First-principles data

crystal, theory, E_rel (start = 0) [eV]
"Si: silicon with 4 O added and 1 Si removed, structure c05ad8", PBEsol, -1.11
"HfO2: monoclinic HfO2 with 1 Cu, 1 F and 1 H added, and 1 O removed, in charge state +1, structure 2f0e45", r²SCAN, -2.29